{"formula": "surface step Al(CH3)3Cl* + NiCl* → Al(CH3)2Cl* + Ni(CH3)Cl* on the aluminum-terminated (100) face of NiAl", "xc": "rev-vdW-DF2", "remark": "the saddle has no imaginary mode on a rigid slab; close to its periodic image, so may depend on the cell's size", "dTS(Al-C), breaking bond [Å]": 3.61, "transition-state C–Ni distance for the bond being formed [Å]": 3.19, "q_Bader(ads) at the TS [e]": -3.16, "E_ZPE(TS) − E_ZPE(IS) [eV]": -0.04}